| crystal | symmetry | method | result |
|---|---|---|---|
| Sc2InS | R3m | r2SCAN | electron occupation of the 3p subshell per sulfur atom 4.7; occupied S 3p band centre relative to E_F -5.41 eV |
| RuSb2Y | No. 129 | r2SCAN | electron occupation of the 5p subshell per antimony atom 3.4; occupied Sb 5p band centre relative to E_F -3.40 eV |